Calculated properties

Within LC-ωPBE-D3(BJ)/SMD//B3LYP-D4, the aqueous cleavage of the Si-O bond of Si(OH)2-O in the ring Si(OH)2O(SiH2O)3 (a cluster model of SiO2) by HO2⁻ (keeping its O-O bond) (with 3 extra explicit water molecules and 1 M etchant, via an associative route) (remark: this method missed its lab check) is found to have a Gibbs free energy of the reactant complex relative to the separated reactants at 25 °C of -18.5 kJ mol⁻¹, a relative Gibbs energy of TS1 (Si-O formation, 25 °C, separated reactants taken as zero) of 31.0 kJ mol⁻¹, a Gibbs energy of the addition intermediate at 25 °C measured from the isolated reactants of 5.5 kJ mol⁻¹, a ΔG(isolated reactants → transition state 2) for cleavage of the Si–O bond at 25 °C of 44.2 kJ mol⁻¹ and a relative free energy of the product complex (PC) at 25 °C, with the sum of the isolated reactants set to zero of 2.8 kJ mol⁻¹.
the breaking of the Si-N bond by HF₂⁻(aq) in SiN_x modeled as the cluster Si(NH₂)₃-NH₂ (no added explicit waters, c(etchant) = 1 mol dm⁻³, via an associative pathway) was studied in ωB97M-V/C-PCM//B3LYP-D4 (remark: this method missed its lab check; with so few waters the separated reactants lie too high, so the etchant seems too reactive), where its Gibbs free energy of the reactant complex relative to the separated reactants at 25 °C equals 21.9 kJ mol⁻¹, its relative Gibbs energy of TS1 (Si-F formation, 25 °C, separated reactants taken as zero) equals 72.8 kJ mol⁻¹, its Gibbs free energy at 25 °C of adduct intermediate Int1 referenced to the infinitely separated reactants equals 7.4 kJ mol⁻¹, its G_rel of intermediate 2 (adduct, 25 °C, reference: reactants at infinite separation) equals 7.6 kJ mol⁻¹, its ΔG(isolated reactants → transition state 2) for cleavage of the Si–N bond at 25 °C equals 28.3 kJ mol⁻¹ and its relative free energy of the product complex (PC) at 25 °C, with the sum of the isolated reactants set to zero equals -42.0 kJ mol⁻¹.
Within PBE0-D3(BJ)/SMD//B3LYP-D4, HCl-mediated In–O bond scission in the In₂O₃ model cluster InCl₂(H₂O)-OIn(OH)₂(H₂O) in water (extra explicit H2O: 3, etchant: 1 mol/L, preassociated, pathway: metal binds incoming ligand first) (remark: this method missed its lab check; includes the metal's uptake of water; the metal may hold too few waters; forms with a further bridge, which can be much lower, were left out) is found to have a Gibbs free energy of the reactant complex relative to the separated reactants at 25 °C of -59.3 kJ mol⁻¹, a relative Gibbs energy of TS1 (In-Cl formation, 25 °C, separated reactants taken as zero) of -47.3 kJ mol⁻¹, a free energy at 25 °C of the intermediate with the bond unbroken and a new non-aqua ligand on the metal centre, relative to the isolated reactants of -78.0 kJ mol⁻¹, a ΔG(isolated reactants → transition state 2) for cleavage of the In–O bond at 25 °C of -44.9 kJ mol⁻¹ and a relative free energy of the product complex (PC) at 25 °C, with the sum of the isolated reactants set to zero of -53.1 kJ mol⁻¹.
Within DLPNO-CCSD(T)/CBS//B3LYP-D4 plus ωB97M-V/SMD solvation, the aqueous cleavage of the Si-H bond of SiH(NH2)2-H (a cluster model of hydrogen-rich nitride or polysilazane) by F⁻ (3 further explicit waters, etchant at 1 mol/L, associative path) (remark: this method missed its lab check) is found to have a Gibbs free energy of the reactant complex relative to the separated reactants at 25 °C of 35.0 kJ mol⁻¹, a Gibbs activation energy ΔG‡ of TS1 measured from the separate reactants (2 H transfers with formation of the Si-O bond, 25 °C) of 95.0 kJ mol⁻¹, a Gibbs free energy at 25 °C of adduct intermediate Int1 referenced to the infinitely separated reactants of 11.6 kJ mol⁻¹, a Gibbs free energy of TS2 (Si–F bond formation) relative to the separated reactants at 25 °C of 69.3 kJ mol⁻¹, a G_rel of intermediate 2 (adduct, 25 °C, reference: reactants at infinite separation) of 38.7 kJ mol⁻¹ and a free energy of the third transition state (Si-H bond breaking) with respect to the isolated reactants at 25 °C of 91.7 kJ mol⁻¹.
the Si–H bond-breaking reaction of the model silicon cluster Si(SiH₃)₃-H with OH⁻ in water (no added explicit waters, c(etchant) = 1 mol dm⁻³, via an associative pathway) was studied in DLPNO-CCSD(T)/CBS//B3LYP-D4 plus ωB97M-V/SMD solvation (remark: this method missed its lab check; with so few waters the separated reactants lie too high, so the etchant seems too reactive), where its Gibbs free energy of the reactant complex relative to the separated reactants at 25 °C equals 17.6 kJ mol⁻¹, its Gibbs energy of the addition intermediate at 25 °C measured from the isolated reactants equals -7.5 kJ mol⁻¹, its relative Gibbs energy of TS2 (Si-H cleavage and H transfer, 25 °C, separated reactants = 0) equals 37.0 kJ mol⁻¹ and its relative free energy of the product complex (PC) at 25 °C, with the sum of the isolated reactants set to zero equals -71.7 kJ mol⁻¹.
Within r2SCAN-D4/SMD//B3LYP-D4, the aqueous cleavage of the Si-O bond of Si(OH)3-OAs(OH)2 (a cluster model of arsenic-doped oxide) by water (helped by NH3) (with 3 extra explicit water molecules and 1 M etchant, via an associative route) (remark: this method missed its lab check) is found to have a Gibbs free energy of the reactant complex relative to the separated reactants at 25 °C of -3.5 kJ mol⁻¹, a Gibbs free energy of the first transition state (Si-O bond formation and H transfer) relative to the separated reactants at 25 °C of 42.2 kJ mol⁻¹, a Gibbs energy of the addition intermediate at 25 °C measured from the isolated reactants of 30.9 kJ mol⁻¹, a ΔG(isolated reactants → transition state 2) for cleavage of the Si–O bond at 25 °C of 42.1 kJ mol⁻¹ and a relative free energy of the product complex (PC) at 25 °C, with the sum of the isolated reactants set to zero of -1.6 kJ mol⁻¹.
Within ωB97M-V/SMD//B3LYP-D4, the aqueous cleavage of the Si-N bond of Si(OH)₃-N(SiH₃)₂ (a cluster model of silicon nitride) by acetic acid (with 3 extra explicit water molecules and 1 M etchant, via an associative route) (remark: this method missed its lab check) is found to have a Gibbs free energy of the reactant complex relative to the separated reactants at 25 °C of 14.2 kJ mol⁻¹, a relative Gibbs energy of TS1 (Si-O formation, 25 °C, separated reactants taken as zero) of 80.5 kJ mol⁻¹, a Gibbs energy of the addition intermediate at 25 °C measured from the isolated reactants of 45.8 kJ mol⁻¹, a ΔG(isolated reactants → transition state 2) for cleavage of the Si–N bond at 25 °C of 48.4 kJ mol⁻¹ and a relative free energy of the product complex (PC) at 25 °C, with the sum of the isolated reactants set to zero of 7.8 kJ mol⁻¹.
Al–O bond cleavage in AlF₂(H₂O)-OAl(OH)₂(H₂O) (a cluster model of Al₂O₃) by F⁻ in aqueous solution (3 added explicit waters, c(etchant) = 1 mol/L, via initial addition of the new group to the metal) was studied in ωB97M-V/SMD//B3LYP-D4 (remark: this method missed its lab check; includes the metal's uptake of water; the metal may hold too few waters; forms with a further bridge, which can be much lower, were left out), where its Gibbs free energy of the reactant complex relative to the separated reactants at 25 °C equals -25.3 kJ mol⁻¹ and its relative free energy of the product complex (PC) at 25 °C, with the sum of the isolated reactants set to zero equals -41.3 kJ mol⁻¹.
the aqueous oxidation of the Si-Si bond of Si(OH)3-SiH2SiH3 (a cluster model of silicon) by peracetic acid (3 further explicit waters, etchant at 1 mol/L, multistep oxidation) was studied in PBE0-D3(BJ)/SMD//B3LYP-D4 (remark: this method missed its lab check), where its Gibbs free energy of the reactant complex relative to the separated reactants at 25 °C equals 9.4 kJ mol⁻¹, its Gibbs free energy of the first transition state (Si-O bond formation and H transfer) relative to the separated reactants at 25 °C equals 64.4 kJ mol⁻¹, its Gibbs energy of the addition intermediate at 25 °C measured from the isolated reactants equals 54.6 kJ mol⁻¹, its Gibbs free energy of TS2 (Si–O bond formation, Si–Si and O–O bond cleavage) relative to the separated reactants at 25 °C equals 60.4 kJ mol⁻¹ and its relative free energy of the product complex (PC) at 25 °C, with the sum of the isolated reactants set to zero equals -504.4 kJ mol⁻¹.
Within PBE0-D3(BJ)/SMD//B3LYP-D4, the NH₃-promoted aqueous hydrolysis of SiH₃-H at the Si-H bond (with 3 extra explicit water molecules and 1 M etchant, via an associative route) (remark: this method missed its lab check) is found to have a Gibbs free energy of the reactant complex relative to the separated reactants at 25 °C of 24.8 kJ mol⁻¹, a Gibbs free energy of the first transition state (Si-O bond formation and H transfer) relative to the separated reactants at 25 °C of 67.9 kJ mol⁻¹, a Gibbs free energy at 25 °C of adduct intermediate Int1 referenced to the infinitely separated reactants of 63.3 kJ mol⁻¹, a ΔG(separated reactants → Int2) at 25 °C, with the bond cleaved and a new substituent on the central atom of 71.0 kJ mol⁻¹ and a relative free energy of the product complex (PC) at 25 °C, with the sum of the isolated reactants set to zero of -33.5 kJ mol⁻¹.
Within PBE0-D3(BJ)/SMD//B3LYP-D4, the aqueous cleavage of the Si-H bond of Si(SiH3)3-H (a cluster model of silicon) by F⁻ (6 further explicit waters, etchant at 1 mol/L, associative path) (remark: this method missed its lab check) is found to have a Gibbs free energy of the reactant complex relative to the separated reactants at 25 °C of 30.4 kJ mol⁻¹, a relative Gibbs energy of TS1 (Si-F formation, 25 °C, separated reactants taken as zero) of 61.9 kJ mol⁻¹, a Gibbs energy of the addition intermediate at 25 °C measured from the isolated reactants of 58.1 kJ mol⁻¹, a relative Gibbs energy of TS2 (Si-H cleavage and H transfer, 25 °C, separated reactants = 0) of 112.2 kJ mol⁻¹ and a relative free energy of the product complex (PC) at 25 °C, with the sum of the isolated reactants set to zero of 15.8 kJ mol⁻¹.
In–N bond breaking in In(NH₂)₂(NH₃)-NHIn(NH₂)₂(NH₃) (InN model cluster) by H₂O₂(aq) with its O–O bond retained (3 added explicit waters, c(etchant) = 1 mol/L, via initial addition of the new group to the metal) was studied in ωB97M-V/SMD//B3LYP-D4 (remark: this method missed its lab check; includes the metal's uptake of water; the metal may hold too few waters; forms with a further bridge, which can be much lower, were left out), where its Gibbs free energy of the reactant complex relative to the separated reactants at 25 °C equals -197.3 kJ mol⁻¹, its relative Gibbs energy of TS1 (In-O formation, 25 °C, separated reactants taken as zero) equals -183.8 kJ mol⁻¹, its free energy at 25 °C of the intermediate with the bond unbroken and a new non-aqua ligand on the metal centre, relative to the isolated reactants equals -214.9 kJ mol⁻¹, its ΔG(isolated reactants → transition state 2) for cleavage of the In–N bond at 25 °C equals -169.4 kJ mol⁻¹ and its relative free energy of the product complex (PC) at 25 °C, with the sum of the isolated reactants set to zero equals -193.2 kJ mol⁻¹.
Within ωB97M-V/SMD//B3LYP-D4, the aqueous cleavage of the Si-H bond of SiH(CH3)2-H (a cluster model of hydrogen-rich SiC or SiCO) by F⁻ (with 3 extra explicit water molecules and 1 M etchant, via an associative route) (remark: this method missed its lab check) is found to have a Gibbs free energy of the reactant complex relative to the separated reactants at 25 °C of 32.3 kJ mol⁻¹, a relative Gibbs energy of TS1 (Si-F formation, 25 °C, separated reactants taken as zero) of 85.4 kJ mol⁻¹, a ΔG(separated reactants → Int2) at 25 °C, with the bond cleaved and a new substituent on the central atom of 93.7 kJ mol⁻¹, a Gibbs energy ΔG of transition state 3 (hydrogen transfer step) with respect to infinitely separated reactants at 25 °C of 100.9 kJ mol⁻¹ and a relative free energy of the product complex (PC) at 25 °C, with the sum of the isolated reactants set to zero of -10.1 kJ mol⁻¹.
Within ωB97M-V/SMD//B3LYP-D4, the aqueous cleavage of the Si-P bond of SiH2(OH)-PH2 (a cluster model of phosphorus-doped silicon) by HF2⁻ with NH4⁺ (reactants plus 3 explicit H2O, preformed etchant complex conc. 1 M, associative mechanism) (remark: this method missed its lab check) is found to have a Gibbs free energy of the reactant complex relative to the separated reactants at 25 °C of 25.1 kJ mol⁻¹, a Gibbs activation energy ΔG‡ of TS1 measured from the separate reactants (2 H transfers with formation of the Si-F bond, 25 °C) of 58.6 kJ mol⁻¹, a Gibbs energy of the addition intermediate at 25 °C measured from the isolated reactants of 39.7 kJ mol⁻¹, a ΔG_TS2 (Si-P breaking + 2 H transfers, T = 25 °C, relative to the free reactants) of 57.9 kJ mol⁻¹ and a relative free energy of the product complex (PC) at 25 °C, with the sum of the isolated reactants set to zero of -79.4 kJ mol⁻¹.
aqueous Si–H hydrolysis on silicon with H₃PO₄ as promoter (cluster model: Si(SiH₃)(OH)₂-H) (with 3 extra explicit water molecules and 1 M etchant, via an associative route) was studied in LC-ωPBE-D3(BJ)/SMD//B3LYP-D4 (remark: this method missed its lab check), where its Gibbs free energy of the reactant complex relative to the separated reactants at 25 °C equals 14.6 kJ mol⁻¹, its Gibbs energy of the addition intermediate at 25 °C measured from the isolated reactants equals 83.4 kJ mol⁻¹, its relative Gibbs energy of TS2 (Si-H cleavage and H transfer, 25 °C, separated reactants = 0) equals 91.2 kJ mol⁻¹ and its relative free energy of the product complex (PC) at 25 °C, with the sum of the isolated reactants set to zero equals -67.1 kJ mol⁻¹.
Si-Si bond oxidation by CH3CO3H with HF in aqueous solution, SiH(SiH₃)F-SiH₃ cluster model of silicon (3 extra waters included explicitly, relative to the preassociated etchant at 1 M, multistep oxidation path) was studied in r2SCAN-D4/SMD//B3LYP-D4 (remark: this method missed its lab check), where its Gibbs free energy of the reactant complex relative to the separated reactants at 25 °C equals 28.9 kJ mol⁻¹, its Gibbs energy of the addition intermediate at 25 °C measured from the isolated reactants equals 32.9 kJ mol⁻¹, its Gibbs energy at 25 °C of the 2nd TS (forming bond Si–O, breaking bonds Si–Si and O–O, 3 hydrogen transfers) minus that of the separated reactants equals 36.8 kJ mol⁻¹ and its relative free energy of the product complex (PC) at 25 °C, with the sum of the isolated reactants set to zero equals -492.8 kJ mol⁻¹.